Computed values

LaC2AtO6 [No. 15] by r²SCAN => Bader volume averaged over La sites 18.9 Å³, Bader volume averaged over C sites 2.8 Å³, Bader volume averaged over At sites 37.5 Å³, Bader volume averaged over O sites 15.3 Å³
Y2ScPt9 [No. 123] by r²SCAN => Y 4d projected DOS at the Fermi level (states/eV per Y atom) 0.28, Sc 3d projected DOS at the Fermi level (states/eV per Sc atom) 0.28, Pt 5d projected DOS at the Fermi level (states/eV per Pt atom) 0.77
La3EuZr4O14 [No. 166] by r²SCAN => opposite-spin valence band edge below the VBM 0.22 eV, opposite-spin conduction band edge above the CBM 3.47 eV
UCo2Ge2 [No. 12] by r²SCAN (remark: metallic, and in good metals electrons carry most of the heat) => K/μ 2.26, longitudinal speed of sound 4.38 km/s, transverse wave speed c_T 2.31 km/s, mean sound velocity v_m 2.58 km/s, Θ_D 307 K, lower limit of lattice thermal conductivity 0.80 W/mK
Ca5Mg3Cl16 [Cm] by r2SCAN+rVV10 => number of electrons in occupied 3p states per Cl atom 5.8, normalized first moment of the occupied Cl 3p projected density of states about the VBM -1.13 eV
Ra3Ta2O8 [No. 166] by r2SCAN+SOC => valence-band spin splitting Δ_v 0.00 meV, VB spin-splitting coefficient α 0.00 eV Å, spin splitting Δ_CB 0.00 meV, linear spin-splitting coefficient of the conduction band 0.00 eV Å
Sc5HfC4 [No. 12] by r²SCAN => NN Sc–C separation 2.24 Å, NN Hf–C separation 2.35 Å
ZrNb3C4 [No. 65] by r²SCAN => number of electrons in occupied 4d states per Zr atom 2.8, number of electrons in occupied 4d states per Nb atom 3.8, number of electrons in occupied 2p states per C atom 3.3, normalized first moment of the occupied C 2p projected density of states about E_F -4.15 eV